In₂B₂NSb₃ (space group P3m1, No. 156) was studied in DFT-LDA, where its electronic density of states near the Fermi level (within about 0.2 eV) equals 0.195 states/eV per atom.

SrSn₅ (space group P6/mmm, No. 191) was studied in SOGGA11, where its theoretical Eg equals 0.00 eV.